Computed values

HSE06 gives a (110)-cut slab of Ga2NP (thickness: approx. 9 Å, indexing: ordered cell, substitution: Sb for outermost P) a computed band gap of 2.23 eV. HSE06 predicts that a (11-20)-cut slab of LiCeCu2P2 (approximately 8 Å thick) has an ionization potential of 3.66 eV.